Calculated properties

## monoclinic Zn2TiO4 (zinc orthotitanate) in No. 5
DFT (r2SCAN) results
Bader partial charge averaged over Zn sites: 1.36 e
Bader partial charge averaged over Ti sites: 2.34 e
Bader partial charge averaged over O sites: -1.27 e

## monoclinic AgCuAs2O6 in No. 15
DFT (r2SCAN) results
Bader partial charge averaged over Ag sites: 0.76 e
Bader partial charge averaged over Cu sites: 0.81 e
Bader partial charge averaged over As sites: 2.75 e
Bader partial charge averaged over O sites: -1.18 e

## tetragonal MgHf3Pd4 in No. 123
DFT (r2SCAN) results
shear modulus: 33.6 GPa
E: 93.5 GPa
Poisson ratio (ν): 0.39
mass density: 11.5 g cm⁻³
bulk modulus B: 141 GPa
A^U: 0.91

## tetragonal Y2Ru2In in No. 127
DFT (r2SCAN) results
unscreened Drude ħω_p: 3.02 eV
minimum principal-axis bare plasma energy ħω_p,min: 2.63 eV
energy of the lowest plasmon mode: 13.44 eV
solar-weighted absorptance of an optically thick sample: 42 %
visible light transmittance of a 10 nm film: 18 %
spectral width of the indefinite-permittivity range: 0.00 eV

## cubic K3NbTe4 in No. 217
r²SCAN+rVV10 shifted to the HSE06 gap results
refractive index in the long-wavelength limit: 2.54
high-frequency dielectric constant: 6.43
refractive index at a wavelength of 589 nm: 3.04
photon energy hν at the 1 per micron onset of direct absorption: 1.58 eV
calculated absorption onset relative to the band gap: 0.01 eV
photon energy hν at the 10 per micron onset of direct absorption: 2.03 eV

## monoclinic Sr2GaGeN in No. 11
GW (G0W0 from HSE06) results
calculated electronic band gap: 0.8 eV

## Ca12Cu6Al in Im-3
DFT (r2SCAN) results
unscreened Drude ħω_p: 2.28 eV
energy of the lowest plasmon mode: 10.11 eV
plasmonic quality factor −ε_1/ε_2 at 633 nm: 0.74
solar-weighted absorptance of an optically thick sample: 34 %
visible light transmittance of a 10 nm film: 44 %
absorptive part ε_2 of the interband dielectric function averaged from 800 to 2500 nm: 39

## monoclinic RbTl2PaTe4 in No. 10
r²SCAN+rVV10 results
per-atom electron population of the occupied Rb(4p) states: 6.0
rubidium 4p band centre (filled states only, valence band top at zero): -11.08 eV
per-atom electron population of the occupied Tl(6s) states: 1.9
thallium 6s band centre (filled states only, valence band top at zero): -5.14 eV
per-atom electron population of the occupied Tl(6p) states: 1.1
per-atom electron population of the occupied Pa(6d) states: 2.9

## Ru5Ir in Cm
DFT (r2SCAN) results
Drude plasma frequency: 8.04 eV
√⟨v_F²⟩: 6.63 ×10⁵ m/s
ρλ: 5.22 ×10⁻¹⁶ Ω m²
lowest plasma frequency ω_p: 7.50 eV
largest principal plasma frequency: 8.36 eV
ρλ product along the best axis: 4.60 ×10⁻¹⁶ Ω m²

## orthorhombic InSbSe3 in No. 62
r²SCAN+rVV10 results
valence-band separation E_v1 − E_v2: 0.00 eV

## tetragonal CdGeBi2 in No. 122
r²SCAN+rVV10 results
ratio of absorption cross-section to particle volume for a small sphere suspended in water at wavelengths of 400 to 700 nm: 12 μm²/μm³
ratio of absorption cross-section to particle volume for a small sphere suspended in water at wavelengths of 700 to 1350 nm: 6.0 μm²/μm³

## hexagonal Mg3Ag5Sn in No. 193
DFT (r2SCAN) results
unscreened Drude ħω_p: 5.89 eV
minimum principal-axis bare plasma energy ħω_p,min: 5.34 eV
energy of the lowest plasmon mode: 8.47 eV
plasmonic quality factor −ε_1/ε_2 at 633 nm: 1.2
solar-weighted absorptance of an optically thick sample: 22 %
visible light transmittance of a 10 nm film: 21 %

## tetragonal Ta2NbW in No. 123
DFT (r2SCAN) results
ratio of absorption cross-section to particle volume for a small sphere suspended in water at wavelengths of 400 to 700 nm: 14 μm²/μm³
ratio of absorption cross-section to particle volume for a small sphere suspended in water at wavelengths of 700 to 1350 nm: 5.2 μm²/μm³

## monoclinic Zr2BeP in No. 11
DFT (r2SCAN) results
Re(ε) at 633 nm: 3.8
imaginary permittivity ε″ at 633 nm: 17

## C15H10Br4N2 in P-1
r²SCAN+rVV10 results
effective mass of holes at an angle of 3° to [1−11]: 1.6 m0
effective mass of holes at an angle of 24° to [11−1]: 5.5 m0

## orthorhombic K2PtTeS in No. 44
r²SCAN+rVV10 shifted to the HSE06 gap results
calculated absorption onset relative to the band gap: 0.71 eV
photon energy hν at the 10 per micron onset of direct absorption: 2.79 eV
direct absorption coefficient at 589 nm: 0.00 per μm
η_max of an ideal 0.5 μm thick solar cell (direct transitions only): 6.8 %